compound, space group, case, functional, remark, result
CaMg14Hf, P-6m2, -, BLYP, -, electronic density of states near the Fermi level (within about 0.4 eV) 0.565 states/eV per atom
Co2PdNi, I-4m2, "neutral Co vacancy (site 2 of 2), 32-atom cell", r2SCAN+rVV10, -, electronic density of states near the Fermi level (within about 0.4 eV) 0.851 states/eV per atom; electron spin polarization in an energy window around EF -69.54 %; total spin magnetic moment of the cell 37.77 Bohr magnetons; largest on-site spin moment 2.138 Bohr magnetons
triclinic Hf2ZnSi, P-1, "Ni-for-Si substitution (Ni_Si), 1 out of 8", HSE06, -, electronic density of states near the Fermi level (within about 0.4 eV) 0.492 states/eV per atom
MgTi2O4, Fd-3m, "Ni substituting for Ti, 25% Ni", HSE12, -, electronic density of states near the Fermi level (within about 0.4 eV) 0.067 states/eV per atom; electron spin polarization in an energy window around EF 100 %; total spin magnetic moment of the cell 4 Bohr magnetons; largest on-site spin moment 1.756 Bohr magnetons
hexagonal TiNbGaC, P-6m2, "neutral Ga vacancy defect (Vac_Ga) (next to 6 Ga and 6 Ti), 32-atom supercell", optB88-vdW, -, electronic density of states near the Fermi level (within about 0.4 eV) 0.421 states/eV per atom
monoclinic pentamolybdenum trisilicide, C2/c, "Au-for-Mo substitution (Au_Mo) (6-fold site), 1 out of 20", r2SCAN+SOC, -, electronic density of states near the Fermi level (within about 0.4 eV) 0.624 states/eV per atom
LaHfCo10, Pmmm, "neutral La interstitial, 24-atom cell", SOGGA, -, electronic density of states near the Fermi level (within about 0.4 eV) 1.368 states/eV per atom; electron spin polarization in an energy window around EF -60.33 %; total spin magnetic moment of the cell 23.81 Bohr magnetons; largest on-site spin moment 1.514 Bohr magnetons
Zr2WTiTe8, C2/m, -, HSE06, -, electronic density of states near the Fermi level (within about 0.4 eV) 0.402 states/eV per atom
cubic Mg3Gd, Fm-3m, "neutral Mg on the Gd site (Mg_Gd), 32-atom supercell", r2SCAN, not the ground state, electronic density of states near the Fermi level (within about 0.4 eV) 0.460 states/eV per atom; electron spin polarization in an energy window around EF -3.46 %; total spin magnetic moment of the cell 52.71 Bohr magnetons; largest on-site spin moment 7.331 Bohr magnetons
tetragonal EuBi2O4Br, P4/mmm, "Ca-for-Eu substitution (Ca_Eu), 1 out of 4", HSE06, "doubtful: the run may have ended in a false, metastable or unconverged electronic or spin state", electronic density of states near the Fermi level (within about 0.4 eV) 0.180 states/eV per atom; electron spin polarization in an energy window around EF 32.25 %; total spin magnetic moment of the cell 17.17 Bohr magnetons; largest on-site spin moment 5.981 Bohr magnetons
L12 TiPd3, -, "Na-for-Ti substitution (Na_Ti), doped with 11.1% sodium", r2SCAN, "doubtful: the average over energy may be far from the value at the Fermi level itself, and can even change the other way", electronic density of states near the Fermi level (within about 0.4 eV) 0.364 states/eV per atom
tetragonal CaNiSb2, P4/nmm, "neutral Ca vacancy defect (Vac_Ca), 32-atom supercell", r2SCAN+rVV10, -, electronic density of states near the Fermi level (within about 0.4 eV) 0.543 states/eV per atom
Mg2Si, Pnma, "Al substituting for Si, 1 in 16", HSE06, -, electronic density of states near the Fermi level (within about 0.4 eV) 0.181 states/eV per atom
rhombohedral Zr2InC, R-3m, "Mg-for-In substitution (Mg_In), 1 out of 7", MS1, -, electronic density of states near the Fermi level (within about 0.4 eV) 0.376 states/eV per atom
YRhInGa4, P4/mmm, -, PBEsol, -, electronic density of states near the Fermi level (within about 0.4 eV) 0.298 states/eV per atom
rhombohedral Ge2Se3, R-3m, "Sb-for-Se substitution (Sb_Se) (6-fold site), 1 out of 21", HSE06, -, electronic density of states near the Fermi level (within about 0.4 eV) 0.324 states/eV per atom
orthorhombic ZrNb2P, Cmcm, -, HSE06, -, electronic density of states near the Fermi level (within about 0.4 eV) 0.344 states/eV per atom
tetragonal Ta2NbMo3, P4/mmm, "neutral Mo on the Nb site (Mo_Nb), 24-atom supercell", N12, -, electronic density of states near the Fermi level (within about 0.4 eV) 0.698 states/eV per atom
PtIn2, Fm-3m, "Pd substituting for In, 1 in 16", PBEsol, doubtful, electronic density of states near the Fermi level (within about 0.4 eV) 0.370 states/eV per atom
cubic niobium metal, Im-3m, -, BLYP, -, electronic density of states near the Fermi level (within about 0.4 eV) 1.484 states/eV per atom
monoclinic NiMoAlB2, C2/m, -, r2SCAN, -, electronic density of states near the Fermi level (within about 0.4 eV) 0.337 states/eV per atom
tetragonal Nb4WCr3N4, P4mm, -, r2SCAN-L, -, electronic density of states near the Fermi level (within about 0.4 eV) 0.366 states/eV per atom
cubic TiCu2, Fd-3m, "Ta-for-Ti substitution (Ta_Ti), 1 out of 8", HSE06, -, electronic density of states near the Fermi level (within about 0.4 eV) 0.460 states/eV per atom; electron spin polarization in an energy window around EF -5.72 %; largest on-site spin moment 1.671 Bohr magnetons
orthorhombic CaMg4Ir, Pmma, -, HSE06, -, electronic density of states near the Fermi level (within about 0.4 eV) 0.416 states/eV per atom